Calculated properties

$\mathrm{N_{O}}$ in wollastonite (CaSiO$_3$) [P-1] was studied in r2SCAN, against HSE06's band edges, where its donor level below the CBM equals 5.47 eV, its energy of the defect's acceptor level (E$_{VBM}$ = 0) equals 2.84 eV and its energy depth of the deepest N-related level equals 2.84 eV.
Cs$_3$Ga$_{13}$As$_{10}$ [R-3] (nonmagnetic calculation) was studied in r2SCAN+rVV10, where its formation energy from the elements equals -0.39 eV per atom.
La$_3$SnN [R-3m] was studied in r2SCAN, where its Wulff-averaged surface energy equals 0.83 J/m2, its fraction of the Wulff shape covered by the predominant {hkl} family equals 30 %, its flatness of the equilibrium crystal habit equals 1, its elongation of the Wulff polyhedron equals 1.19, its sphericity of the Wulff shape equals 0.95 and its formation energy of a 5-nanometer particle equals -0.945 eV per atom.
Within r2SCAN, HfTiNbSnB$_5$ [P-6m2] is found to have a bulk elastic modulus of 196 GPa.
ZrAu$_2$ [I4/mmm] (nonmagnetic calculation) was studied in r2SCAN, where its modulus of rigidity equals 39.1 GPa and its Young's modulus E equals 109 GPa.
Within HSE06, Ga12SbAs2P9 [P31m] is found to have a calculated E$_g$^dir of 1.76 eV and a calculated band-gap energy (incl. SOC) of 1.68 eV.
Cs$_2$SrBr$_4$ [Cmce] was studied in r2SCAN, where its net magnetic moment μ equals 0.00 μ_B/atom.
Within r2SCAN, Sr$_2$SnGeO$_6$(1 0 0) surface [I4/m] is found to have a surface energy per unit area of 1.29 J/m2.
RbHf$_2$P$_3$ [P-3m1] was studied in r2SCAN, where its net magnetic moment μ equals 0.00 μ_B/atom.
Within r2SCAN, Sc$_2$CoGa [Amm2] is found to have a volumetric mass density of 5.04 g/cm³, an energy relative to the most stable decomposition products of 137 meV atom⁻¹, a cohesive energy per atom of 4.30 eV per atom and a density of states at the Fermi level of 0.86 per eV per atom.
Mg5Cd3Hf4O16 [C2] (gap: HSE06, wavelength: 589, thickness: 500) was studied in r2SCAN+rVV10 with independent particles and HSE06's gap, where its difference in optical absorption threshold between polarizations equals 0.03 eV, its α at λ = 589 nm equals 0.00 per μm, its theoretical maximum solar cell efficiency for a film 500 nm thick equals 0.0 %, its high-frequency dielectric constant ε$_∞$ in the independent-particle approximation equals 3.56 and its Abbe number equals 40.7.
Interstitial H in half-Heusler TiPtGe [F-43m] was studied in the study of a defect (r2SCAN+rVV10, against HSE06's band edges), where its defect formation energy (DFE) with E$_F$ at the center of the band gap, under defect-favoring growth conditions equals 1.91 eV.